Simulation summary

monoclinic Ca2GdMoO6 [#14] by r²SCAN+U -> electrons per atom (filled shells, Gd 5d) 1.3, band centre from the valence band top (filled shells, Gd 5d) -4.26 eV, electrons per atom (filled shells, Gd 4f) 7.1, band centre from the valence band top (filled shells, Gd 4f) -3.64 eV, electrons per atom (filled shells, Mo 4d) 3.5, band centre from the valence band top (filled shells, Mo 4d) -5.13 eV
monoclinic C8H16Au2N8Zn [#12] by r²SCAN+rVV10 -> electrons per atom (filled shells, N 2p) 3.9, band centre from the valence band top (filled shells, N 2p) -4.59 eV, electrons per atom (filled shells, H 1s) 0.6, band centre from the valence band top (filled shells, H 1s) -6.11 eV
orthorhombic Mg6Sn3Bi [#36] by DFT-r2SCAN -> electrons per atom (filled shells, Bi 6p) 4.4, band centre from the Fermi level (filled shells, Bi 6p) -1.90 eV
Pd5InAl2 [I4/mmm] by DFT-r2SCAN -> electrons per atom (filled shells, Al 3p) 2.1, band centre from the Fermi level (filled shells, Al 3p) -4.42 eV
Li2CeMoO4 [I-4m2] by r²SCAN+U -> electrons per atom (filled shells, O 2p) 5.0, band centre from the valence band top (filled shells, O 2p) -5.37 eV
BaLa2Ti3O10 [P21/m] by DFT-r2SCAN -> electrons per atom (filled shells, Ba 5p) 5.9, band centre from the valence band top (filled shells, Ba 5p) -10.34 eV, electrons per atom (filled shells, La 5d) 1.1, band centre from the valence band top (filled shells, La 5d) -2.56 eV, electrons per atom (filled shells, La 4f) 0.2, band centre from the valence band top (filled shells, La 4f) -1.50 eV
monoclinic C12H8N4NiO2 [#14] by r²SCAN+rVV10 -> electrons per atom (filled shells, N 2p) 3.3, band centre from the valence band top (filled shells, N 2p) -4.90 eV, electrons per atom (filled shells, H 1s) 0.6, band centre from the valence band top (filled shells, H 1s) -6.72 eV
tetragonal Ti4Ir5Zn [#123] by DFT-r2SCAN -> electrons per atom (filled shells, Ti 3d) 2.8, band centre from the Fermi level (filled shells, Ti 3d) -3.11 eV, electrons per atom (filled shells, Ir 5d) 8.0, band centre from the Fermi level (filled shells, Ir 5d) -3.63 eV, electrons per atom (filled shells, Zn 3d) 10, band centre from the Fermi level (filled shells, Zn 3d) -7.46 eV
cubic SrCaMgGa [#216] by DFT-r2SCAN -> electrons per atom (filled shells, Ga 4s) 1.7, band centre from the Fermi level (filled shells, Ga 4s) -5.62 eV, electrons per atom (filled shells, Ga 4p) 3.5, band centre from the Fermi level (filled shells, Ga 4p) -1.11 eV
Ir2MoIn [P4/mmm] by DFT-r2SCAN -> electrons per atom (filled shells, Ir 5d) 8.0, band centre from the Fermi level (filled shells, Ir 5d) -3.22 eV, electrons per atom (filled shells, Mo 4d) 5.1, band centre from the Fermi level (filled shells, Mo 4d) -3.20 eV, electrons per atom (filled shells, In 5s) 1.0, band centre from the Fermi level (filled shells, In 5s) -7.23 eV
hexagonal Sc10Ge3Te3 [#189] by DFT-r2SCAN -> electrons per atom (filled shells, Te 5s) 1.6, band centre from the Fermi level (filled shells, Te 5s) -13.22 eV, electrons per atom (filled shells, Te 5p) 4.4, band centre from the Fermi level (filled shells, Te 5p) -5.01 eV
monoclinic Nb4Mo2C3As3 [#15] by DFT-r2SCAN -> electrons per atom (filled shells, As 4s) 1.5, band centre from the Fermi level (filled shells, As 4s) -12.05 eV, electrons per atom (filled shells, As 4p) 3.5, band centre from the Fermi level (filled shells, As 4p) -4.19 eV